{"formula": "YCoC₂", "sg": "Cmcm, No. 63", "xc": "DFT (r2SCAN)", "EFG tensor eigenvalue V_zz for C [×10²¹ V/m²]": -2.27, "EFG asymmetry parameter η at the C site": 0.64}
{"formula": "C₁₁H₉F₃N₄O₇S", "sg": "P-1, No. 2", "xc": "r²SCAN+rVV10", "EFG tensor eigenvalue V_zz for S [×10²¹ V/m²]": 3.34, "EFG asymmetry parameter η at the S site": 0.16, "abs(C_Q) for S [MHz]": 5.61, "highest nuclear quadrupole resonance frequency of sulfur [MHz]": 2.82}
{"formula": "praseodymium arsenide", "sg": "P4/mmm, No. 123", "xc": "r²SCAN+rVV10", "EFG tensor eigenvalue V_zz for As [×10²¹ V/m²]": 17.3, "EFG asymmetry parameter η at the As site": 0.00, "abs(C_Q) for As [MHz]": 130, "highest nuclear quadrupole resonance frequency of arsenic [MHz]": 65.0}
{"formula": "Rb3K3CrBr8", "sg": "C2/m", "xc": "r²SCAN+U+rVV10", "EFG tensor eigenvalue V_zz for Cr [×10²¹ V/m²]": -7.24, "EFG asymmetry parameter η at the Cr site": 0.01, "abs(C_Q) for Cr [MHz]": 26.3, "highest nuclear quadrupole resonance frequency of chromium [MHz]": 13.1}